## InP, interstitial Cl (Cl(i)) diffusion, 1+ charge state
HSE06 hybrid DFT results
remark: not checked against measurements
three-dimensional diffusion barrier: 1.27 eV

## La2O3, Cu migration by the interstitial mechanism, hexagonal, charge +1
HSE06 hybrid DFT results
remark: this method missed its lab check
migration energy within the (0 0 1) plane: 0.30 eV

## zinc-blende BAs, interstitial Ru (Ru(i)) diffusion, neutral charge state, unpaired electrons: 2
RPA+ on r2SCAN's orbitals results
remark: this method missed its lab check
three-dimensional diffusion barrier: 2.08 eV

## rhombohedral LaAlO3 [No. 167], interstitial Ti (Ti(i)) diffusion, 2+ charge state
HSE06 hybrid DFT results
remark: At the highest saddle the closed shell isn't the lowest electronic state; If the spin changes on the way, to 2 unpaired electrons, the barrier in r2SCAN could be as low as 0.64 eV; If the spin changes on the way, to 2 unpaired electrons, the barrier in HSE06 could be as low as 0.59 eV
migration energy (Em) parallel to [1 2 -1]: 1.14 eV

## YF3 [Pnma], H migration by the interstitial mechanism, orthorhombic, charge -1
HSE06 hybrid DFT results
three-dimensional migration energy: 0.46 eV

## Ni, vacancy-assisted diffusion of substitutional Pd on Ni sites
r2SCAN meta-GGA results
three-dimensional migration energy: 1.23 eV
highest transition-state energy among solute hops: 1.23 eV
activation energy for diffusion: 2.59 eV
vacancy formation energy: 1.52 eV
solute-vacancy binding energy (positive when binding is favorable): 0.15 eV

## AlAs, interstitial Cl (Cl(i)) diffusion, 1+ charge state
r2SCAN meta-GGA results
remark: not checked against measurements
three-dimensional diffusion barrier: 1.29 eV

## GaN, vacancy-assisted diffusion of substitutional Be on Ga sites, 4- charge state
r2SCAN meta-GGA results
remark: The guest and the vacancy have formal charges of one sign, so they may repel, and be kept together only by the definition
migration barrier within the (0 0 1) plane: 2.01 eV
highest transition-state energy among solute hops: 2.01 eV
upper-bound estimate of the three-dimensional migration energy barrier: 2.26 eV

## orthorhombic Si2N2O [No. 36], interstitial Ta (Ta(i)) diffusion, 2+ charge state, unpaired electrons: 3
HSE06 hybrid DFT results
migration energy (Em) parallel to [0 0 1]: 1.00 eV

## ZnO, interstitial F (F(i)) diffusion, 1- charge state
r2SCAN meta-GGA results
migration barrier within the (0 0 1) plane: 0.72 eV
upper-bound estimate of the three-dimensional migration energy barrier: 0.83 eV

## Al2O3, H migration by the interstitial mechanism, corundum, charge -1
CCSD(T) embedded in RPA+ results
remark: this method missed its lab check
three-dimensional diffusion barrier: 1.49 eV

## hexagonal BN [No. 194], interstitial Sb (Sb(i)) diffusion, 1+ charge state, unpaired electrons: 2
r2SCAN meta-GGA results
migration barrier within the (0 0 1) plane: 0.01 eV